First-principles data

With r2SCAN with HSE06 band edges, we obtain for Se at the As position in loellingite FeAs2 a zero phonon line (electron capture at charge +1) of 0.68 eV, a relaxation energy (electron capture at charge +1) of 0.14 eV, a mean phonon energy (electron capture at charge +1) of 31 meV, a lower bound on the Huang Rhys factor (electron capture at charge +1) of 4.4, a classical barrier to nonradiative capture (electron capture at charge +1) of 0.52 eV and an emission peak if radiative (electron capture at charge +1) of 0.54 eV.
With DFT-r2SCAN, we obtain for the (101) face of tetragonal AgCd2AlO4 (space group I-42m) (top layer half a layer of Ag, then O, from the bulk band edges) an ionization potential of 5.86 eV.
Calculations on the (001) surface of Bi3AsTe3 (space group P21/m) (ending in BiAsTe over Bi) with r2SCAN+rVV10 yield a calculated gap at face of 0.26 eV.
Calculations on the (111) surface of MnAuSn (space group F-43m) (ending in Mn over Au) with DFT-r2SCAN yield a work function of 3.95 eV.
With r2SCAN+rVV10, we obtain for the (11-1) face of monoclinic C12H16CaK2N12O16 (space group C2/m) (top layer H, then O) a filled surface states above valence top of 0.19 eV and a tensile surface stress averaged over directions of 0.0 N/m.
With DFT-r2SCAN, we obtain for the (11-23) face of huntite-type HoAl3(BO3)4 (top layer O (out of Al2BO), then half a layer of B, Ho, half a layer of O, O, O (out of 3 O), AlBO (out of Al2BO), 2 O, half a layer of O and Al and, on the other side, top layer half a layer of O, then Al (out of Al2BO), B, 2 O (out of 3 O), half a layer of O, O, half a layer of B, Al, 2 O, 2 O, Al2B (out of Al2BO) and B) a mean surface energy of 1.25 J/m², a filled surface states above valence top of 1.00 eV, an empty surface states below conduction bottom of 0.63 eV and a mean tensile surface stress averaged over directions of 1.5 N/m.
With DFT-r2SCAN, we obtain for the (101) face of tetragonal Rb3MnH5 (space group I4/mcm) (top layer half a layer of H, then H and Rb, from the bulk band edges) an electron affinity of 1.61 eV.
Calculations on Sb at the Ge position in tetragonal Ag2ZnGeSe4 (space group I-4) (in the growth that favours it most) with r2SCAN with HSE06 band edges yield a formation energy with Fermi level in mid gap of 0.72 eV.
With DFT-r2SCAN, we obtain for the (100) face of tetragonal CeCr2Si2C (space group P4/mmm) (top layer CeCrC, then CrSi2 and, on the other side, top layer CrSi2, then CeCrC) a mean surface energy of 1.76 J/m² and a mean tensile surface stress averaged over directions of 1.5 N/m.
With DFT-r2SCAN, we obtain for the (101) face of tetragonal LaIr2SnP (space group P4/nmm) (top layer La, then IrP) an outer atoms move out from slab middle (La) of -0.24 Å.
Calculations on the P self-interstitial in cubic ordered In0.875Al0.125P (space group F-43m) with DFT-HSE06 yield a transition level above valence band (0/-1) of 1.38 eV and a transition level below conduction band (0/-1) of 0.32 eV.
With r2SCAN with HSE06 band edges, we obtain for the H self-interstitial in hexagonal NaPO3NH3 (space group P6_3) a transition level above valence band (+1/-1) of 4.10 eV and a transition level below conduction band (+1/-1) of 2.96 eV.